{"compound": "orthorhombic Sc18CO6N11", "space_group": "Pmm2", "method": "r²SCAN", "density [g/cm3]": 4.38, "energy relative to competing phases [meV/atom]": -1, "cohesive energy per atom [eV per atom]": 6.70, "electronic DOS g(E_F) [per eV per atom]": 0.18}
{"compound": "triclinic KBaPb2Hf2TiTaS12", "space_group": "P-1", "method": "r²SCAN", "density [g/cm3]": 5.58, "energy relative to competing phases [meV/atom]": 31, "cohesive energy per atom [eV per atom]": 4.95}